First-principles data

Calculations on an In atom (bonded to 6 O at 2.11 to 2.41 Å) in InGaZnO4 in the amorphous state (defect-free, quenched sample 3) with LAK on r2SCAN geometries (remark: such values missed their lab check, which had only other elements; a learned potential made the glass; the sign means little, as η is near 1) yield a ¹¹⁵In quadrupolar coupling constant C_Q of -222 MHz.